First-principles data

Task: estimate the r2SCAN result for GeO6TaY (space group P312) (-1% biaxial strain in the (0001) plane).
Answer: mean atomic volume 12 A^3/atom

Task: estimate the PET-OMAD-S (machine-learned potential) result for Sc4IrPt2Zn (space group R-3m).
Answer: c44 36.43 GPa, Poisson's ratio ν_H in the Hill approximation 0.341, longitudinal acoustic velocity (polycrystalline average) 4.343 km s⁻¹, shear sound speed (polycrystalline) 2.131 km s⁻¹ and Debye temperature derived from elastic moduli 276.4 K

Q: What does r2SCAN give for SmRhP (space group I41md)?
A: The ΔE_f is -1.3 eV atom⁻¹.

Q: What does LDA give for Ag2FeNi (space group P4mm)?
A: The density of states within about 0.2 eV of the Fermi energy is 0.881 states/eV per atom, the average electron speed at the Fermi level is 2.855 10⁵ m/s, the electron spin polarization in an energy window around E_F is -60.96 % and the largest atomic spin magnetic moment is 2.565 μ_B.